Calculated properties

formula & space group & case & functional & remark & result \\
\hline
gaseous IrI & - & name: iridium monoiodide & binary-encounter-Bethe (BEB) theory on Hartree-Fock orbitals with an ωB97M-V threshold & not checked against measurements; Hartree-Fock's electronic state may differ from DFT's & peak electron-impact total ionization cross section (TICS) 11.7 Å²; electron energy at the ionization cross section maximum 60 eV \\
regular Al-O bonding site near the all-amorphous interface of Al$_2$O$_3$ on In$_3$GaZn$_2$O$_8$ & - & 0.0 Å into the amorphous Al2O3 from interface 1, total charge 0, reaction: among the atoms of Al-O + H2, a step that breaks In-O, In-O, Zn-O, O-Al, O-Al, Al-O and H-H and forms Ga-H, Ga-O, In-H, Zn-O, Zn-O, O-Al, O-H and Al-O & r2SCAN+rVV10 & one path at one site in one model; may include a change elsewhere in the stack; not checked against measurements & energy of reaction (final minus initial state) 0.35 eV \\
hafnium zirconium oxide (HfZrO$_4$) & Pc, no. 7 & Al$_{\mathrm{Hf}}$, polar orthorhombic phase, Hf and Zr in alternate (001) planes, charge +1, spin 1, about C1 symmetry, nucleus: O with 2 Zr at 2.04 to 2.16 Å and 1 Hf at 2.05 Å, 2.72 Å from the atom with the most spin & PBEsol on HSE06 geometries & a lower, rearranged state exists & isotropic hyperfine interaction with the oxygen-17 nucleus -4.46 MHz; ¹⁷O dipolar hyperfine coupling T (A∥ = a$_{iso}$ + 2T) -5.53 MHz; nuclear quadrupole coupling constant of ¹⁷O -1.84 MHz; net unpaired spin inside the atomic Voronoi polyhedron 0.069 electrons \\
bare W(110) against amorphous Si$_3$N$_4$ having 4.3 NH$_2$ and 4.3 NH sites per nm² & - & initial uptake of MoCl5 after the inhibitor benzotriazole (100 Pa; a full layer wherever it stays), precursor at 10 Pa & transition-state theory on optB88-vdW//r2SCAN+rVV10 (no better than guessing on published processes) & r2SCAN+rVV10 missed its lab check on sticking probabilities; first steps on ideal surfaces, not a film's selectivity; one patch of a glass that a learned potential made; the limits are for a further step that takes 1 s or no time; the slab has a lower form; this approach missed its lab check on selectivity; uptake on Si3N4 is rough; uptake on W(110) may be too high & lower bound on log10 of the ratio of uptake rates, W(110) to Si$_3$N$_4$, at 250 °C 9.8; lower bound on log10 of the ratio of uptake rates, W(110) to Si$_3$N$_4$, at 400 °C 8.9; lower bound on log10 of the ratio of uptake rates, W(110) to Si$_3$N$_4$, at 550 °C 8.4; upper limit of log10 of the uptake rate on W(110) over that on Si$_3$N$_4$ at 250 °C 22.8; upper limit of log10 of the uptake rate on W(110) over that on Si$_3$N$_4$ at 400 °C 19.0; upper limit of log10 of the uptake rate on W(110) over that on Si$_3$N$_4$ at 550 °C 16.6 \\
Si-I & - & interstitial vanadium atom, in its lowest form at each charge & r2SCAN & the spin is unsure & E(0/1+) - E$_{VBM}$ 0.57 eV; shift per unit pressure of the (+1/0) defect level measured from the valence band edge, E$_T$ − E$_V$ -14 meV/GPa; ∂(E$_{CBM}$ − ε(+1/0))/∂P -3 meV/GPa \\
the aqueous cleavage of the Si-N bond of SiF3-N(SiH3)2 (a cluster model of silicon nitride) by F⁻ & - & 3 further explicit waters, etchant at 1 mol/L, associative path & DLPNO-CCSD(T)/CBS//B3LYP-D4 plus ωB97M-V/SMD solvation & this method missed its lab check; the change with temperature is unreliable; ωB97M-V's Si-N barriers are far below those from measured etch rates & log₁₀(k$_{TST}$/s⁻¹) per bond (80 °C, [etchant] = 1 M) 1.1 \\
H2Se adsorbed on bare CoSi2(111), ending in a Si-Co-Si trilayer & - & coverage 0.91 per nm², intact & rev-vdW-DF2 & at best metastable, as a reacted form is lower in r2SCAN+rVV10 & shortest Se-Co bond length between adsorbate and surface 2.40 Å \\
Si-H-terminated α-cristobalite SiO$_2$(101) (4.9 groups/nm²) & - & reaction SiMe3(NMe2) → SiMe3* + NMe2* (opening one of the surface's Si-O bonds; SiMe3(NMe2) = (dimethylamino)trimethylsilane), 1.63 nm² cell & ωB97M-V//r2SCAN+rVV10 & r2SCAN+rVV10 missed its lab check on barriers & ΔE‡ (from the adsorbed state) 1.70 eV; transition-state energy relative to the separated reactants 1.21 eV \\
hydroxylated monoclinic ZrO$_2$($\bar{1}$11) surface (4.5 bridging OH/nm²) & - & C atom (in C3H7Cl2Si; bonded to 2 H and 2 C) of reacted Si(nPr)Cl3 (split into C3H7Cl2Si (on O and Zr) and Cl (on Zr)), coverage 0.75 per nm² & HSE06 ΔSCF on r2SCAN+rVV10 geometries & not checked against measurements; other products may be lower & core-level C 1s binding-energy shift (relative to C bonded to 2 H and 2 C in gaseous Si(nPr)Cl3) -1.85 eV \\
amorphous In-Ga-Zn oxide (In:Ga:Zn = 2:1:3) & - & O atom (bonded to 2 In and 1 Ga; 3.67 Å from the defect) at interstitial H (charge +1; as a hydroxyl; nearest metals In at 2.3 Å, Zn at 2.5 Å, In at 2.6 Å, Zn at 3.0 Å and In at 3.1 Å) & r2SCAN & such values missed their lab check; a learned potential made the glass & ¹⁷O quadrupolar coupling constant C_Q 5.43 MHz; quadrupolar asymmetry parameter η$_Q$ 0.49 \\
cubic In$_2$O$_3$ & - & (Al$_{\mathrm{In}}$–N$_{\mathrm{O}}$) defect complex, in its lowest form at each charge & r2SCAN & not checked against measurements & E(1+/2+) - E$_{VBM}$ 1.08 eV; shift per unit pressure of the (+2/+1) defect level measured from the valence band edge, E$_T$ − E$_V$ -43 meV/GPa; ∂(E$_{CBM}$ − ε(+2/+1))/∂P 76 meV/GPa \\
the reactant complex of the gas-phase reaction WCl5 + C6H5OH → W(OC6H5)Cl4 + HCl & - & doublet; second reactant: a molecular model of a phenolic hydroxyl; surface modeled: an oxidised carbon mask, or a resist & PBE0-D3(BJ)//ωB97X-D3(BJ) & not checked against measurements; strong spin-orbit coupling is left out & enthalpy relative to the separated reactants at 298 K -52.2 kJ/mol \\
elementary step CCHCHCCHC* + * → CHCCHCHC* + C* on Rh(111) & - & - & rev-vdW-DF2 & - & d(C–C) at the saddle point for the bond being cleaved 2.15 Å; magnitude of the imaginary vibrational wavenumber at the saddle point, slab kept rigid 275 1/cm; net Bader charge on the adsorbate in the activated complex -0.73 e; ZPVE correction to the forward barrier height -0.05 eV \\
a free-standing (001) film of 6 cation layers cut from tetragonal (P42/nmc) HfO2 & - & indexed on a 3.6 × 3.6 × 5.2 Å cell, with 2 × (O added as a peroxide) on each face per 25 Å² cell & HSE06 on r2SCAN+rVV10 geometries & this method missed its lab check; it may have no barrier to the lower form; only metastable; the k-mesh can miss a band edge & bulk-based ionization potential (IP) of the surface with higher E$_{vac}$ 10.25 eV; bulk-referenced IP of the surface with the lower vacuum energy 8.61 eV \\
amorphous Si3N4 with 4.3 NH2 and 4.3 NH per nm² & - & surface N atom (bonded to H and Si, and to C of the adsorbate; 0.4 Å below the adsorbate-free surface's top heavy atom) beside reacted MeCHO (inserted into a surface Si-N bond), coverage 0.86 per nm² & r2SCAN+rVV10 & one small patch, and a learned potential made the glass; the surface is metastable, as it has a lower form; other products may be lower & bond distance R(N–H) 1.01 Å; bond distance R(N–Si) 1.73 Å; length of the N-C bond to the adsorbed species 1.43 Å \\
XeF2 adsorbed on W(110), with half a layer of O in threefold hollows (2×1) & - & coverage 0.88 per nm², reacted: split into Xe (unbound) and 2 × F (on W), 2 Xe-F bonds opened & r2SCAN+rVV10 & not checked against measurements & ΔE$_{ads}$, reactive, from the gas phase (exothermic < 0) -6.92 eV \\
clean RuAl(110) slab & - & C atom (bonded to O and Cr, and to 2 Ru and Al of the surface; one of 4 alike) of intact adsorbed Cr(CO)6, coverage 1.00 per nm² & r2SCAN ΔSCF on r2SCAN+rVV10 geometries & its lab check passed, but had no case like this; at best metastable, as a reacted form is lower & carbon 1s electron binding energy below the Fermi level after calibration against a single experimental peak 285.24 eV \\
amorphous In-Ga-Zn oxide (In:Ga:Zn = 1:3:2) & - & O atom (bonded to 2 Ga and 1 Zn; 2.87 Å from the defect) at interstitial H (charge -1; as a hydroxyl; nearest metals Ga at 2.4 Å, Zn at 2.5 Å, Zn at 2.5 Å, Zn at 2.7 Å and Ga at 2.7 Å) & r2SCAN & such values missed their lab check; a learned potential made the glass; metals trap two of the electrons, and in HSE06 such forms are almost never as stable as charge +1; includes a lasting rearrangement of the glass & ¹⁷O quadrupolar coupling constant C_Q 4.77 MHz; quadrupolar asymmetry parameter η$_Q$ 0.58 \\
amorphous oxide of In and Ga in the atomic ratio 1:1 & - & Ga atom (bonded to 4 O at 1.84 to 1.93 Å), defect-free, quenched sample 1 & HSE06 on r2SCAN geometries & such values missed their lab check; a learned potential made the glass & gallium-71 quadrupolar coupling C_Q -20.7 MHz \\
amorphous 4:1:1 indium-gallium-zinc oxide & - & O atom (bonded to 4 In; 2.98 Å from the defect) at an O vacancy holding one H (charge +1; as H on metal; the missing O was bonded to 3 In and 1 Zn; nearest metals In at 2.0 Å, In at 2.2 Å, Zn at 2.3 Å, In at 2.4 Å and Zn at 3.2 Å) & r2SCAN & not checked against measurements; a learned potential made the glass; without the cell's charged background, about 0.2 eV higher per unit of positive charge; with the core hole its sign may differ & ΔE$_B$(O 1s, initial state) with respect to the pristine-film O average 0.39 eV; initial-state ΔBE(O 1s) vs. the same atom without the defect 0.21 eV \\
reaction Ti(N(CH3)2)3Cp(NH)* → Ti(N(CH3)2)2Cp(NH)* + N(CH3)2* on N/Ti-terminated TiN(100) & - & - & r2SCAN+rVV10//rev-vdW-DF2 & this method puts whole depositions too far uphill & energy of reaction with all species adsorbed separately -1.39 eV \\
rearranged form of bare β-Ga2O3(010), after replacing 2.9 O per nm² by S & - & 1.37 nm² cell & RPBE//r2SCAN+rVV10 & - & change in vacuum level on surface modification, aligned to the potential in the slab interior 0.20 eV \\
Aurivillius-phase SrBi2Ta2O9 & Cmc21 & interstitial H & r2SCAN with HSE06 band edges & a lower state may be missing; a charge may not be stable; a further charge may be stable & highest stable charge state 1 e; lowest thermodynamically stable charge state -1 e \\
GaN (wurtzite), Lu content 16.7% of cation sites & - & (0001) film at -2% biaxial strain, one quasi-random Ga40Lu8N48 cell, uniform polarization reversal through the layered hexagonal structure & PBEsol & not checked against measurements & energy barrier to polarisation reversal, ΔE$_b$ 523.6 meV per formula unit; reaction energy of polarization switching, E$_{final}$ − E$_{initial}$, without dopant rearrangement 2.0 meV per formula unit; spontaneous polarisation along c, taken as half the switched charge 132.1 μC/cm2 \\